Computed values

PBE predicts that a neutral manganese-on-aluminum antisite defect in MnCuAl₄ (I422) (24-atom host supercell, chemical potentials taken from the elemental phases) has a formation energy of 0.92 eV.